First-principles data

Formula & Symmetry & Method & Result \\
\hline
tetragonal Ba8 Bi4 F2 O1 & I4/mmm & r²SCAN+rVV10 shifted to the HSE06 gap & calculated absorption onset relative to the band gap 0.35 eV; direct absorption onset at α = 10 μm⁻¹ 2.23 eV; direct contribution to the absorption coefficient at 589 nm 8.4 per μm; limiting efficiency of a 0.5-micrometre-thick solar cell based on the direct absorption spectrum 22.0 % \\
tetragonal As3 Ca2 Ga1 Rh4 & P$\bar{4}$m2 & r²SCAN & calcium 3d density of states at the Fermi energy per eV per calcium atom 0.32; rhodium 4d density of states at the Fermi energy per eV per rhodium atom 0.46; gallium 4s density of states at the Fermi energy per eV per gallium atom 0.050; gallium 4p density of states at the Fermi energy per eV per gallium atom 0.41; arsenic 4s density of states at the Fermi energy per eV per arsenic atom 0.022; arsenic 4p density of states at the Fermi energy per eV per arsenic atom 0.35 \\
monoclinic Co1 O3 Zn1 & C2/c & HSE06 & calculated electronic band gap 1.92 eV \\
orthorhombic Ag1 Cr1 Se4 Ti1 & Ima2 & r²SCAN & slope of E$_g$ versus pressure -44.9 meV/GPa; calculated band gap volume deformation potential 3.16 eV; calculated hydrostatic deformation potential of the lowest direct gap (dE/d ln V) 3.19 eV; d ln μ/d ln V of the magnetic moment μ 0.52; bulk modulus (K) 70.5 GPa \\
triclinic Am2 Cl8 Fr3 & P$\bar{1}$ & r²SCAN+rVV10 & Am-site μ$_{spin}$ magnitude (incl. SOC) 5.96 μ_B; total spin moment M$_{spin}$ with spin–orbit coupling (SOC) 12.70 μB per formula unit \\
La5YTe6 & C2/m & r²SCAN+rVV10 & volume 32.9 Å³/atom \\
trigonal Hg1 O6 Sn1 Te1 & P$\bar{3}$1c & r²SCAN & energy spacing of the two uppermost valence bands 0.00 eV \\
monoclinic potassium yttrium polyphosphate & P2$_1$ & r²SCAN & slope of E$_g$ versus pressure 65.4 meV/GPa; calculated band gap volume deformation potential -3.59 eV; calculated hydrostatic deformation potential of the lowest direct gap (dE/d ln V) -2.98 eV; bulk modulus (K) 54.9 GPa \\
orthorhombic Mo2 Si6 Ta1 & C222 & r²SCAN & volume 13.7 Å³/atom \\
monoclinic As2 Mg1 Se4 & C2/m & r²SCAN & EFG tensor eigenvalue V$_{zz}$ for Mg 1.26 ×10²¹ V/m²; EFG asymmetry parameter η at the Mg site 0.05; Mg quadrupolar coupling constant C$_Q$ (absolute value) 6.04 MHz; highest ν$_{NQR}$(Mg) 1.81 MHz; EFG tensor eigenvalue V$_{zz}$ for As -2.10 ×10²¹ V/m²; EFG asymmetry parameter η at the As site 0.55 \\
tetragonal B2 Ir5 Mg3 & P4/mbm & r²SCAN & volume-normalised absorption cross-section of a small spherical particle in water over 400–700 nm 21 μm²/μm³; volume-normalised absorption cross-section of a small spherical particle in water over 700–1350 nm 6.3 μm²/μm³ \\
C28H18Br4CuF2N2O2 & C2 & r²SCAN+rVV10 & site-projected magnetic moment of N 0.05 μ_B; site-projected magnetic moment of Cu 0.62 μ_B; site-projected magnetic moment of O 0.07 μ_B \\
Nb2Mn3Ru & C2/m & r²SCAN & resistivity–mean free path product along the worst axis 27.0 ×10⁻¹⁶ Ω m² \\
tetragonal Au1 Se4 Y5 & I4/m & r²SCAN & minimum Y–Au interatomic distance 2.85 angstrom; minimum Y–Se interatomic distance 2.89 angstrom \\
orthorhombic Ni2 Si3 Sr1 & Cmcm & r²SCAN & volume-normalised absorption cross-section of a small spherical particle in water over 400–700 nm 16 μm²/μm³; volume-normalised absorption cross-section of a small spherical particle in water over 700–1350 nm 4.2 μm²/μm³ \\
monoclinic S1 Sb1 Te2 Y4 & P2/m & r²SCAN+rVV10 & EFG tensor eigenvalue V$_{zz}$ for Sb 1.42 ×10²¹ V/m²; EFG asymmetry parameter η at the Sb site 0.67; Sb quadrupolar coupling constant C$_Q$ (absolute value) 18.6 MHz; highest ν$_{NQR}$(Sb) 5.20 MHz; EFG tensor eigenvalue V$_{zz}$ for S -0.95 ×10²¹ V/m²; EFG asymmetry parameter η at the S site 0.43 \\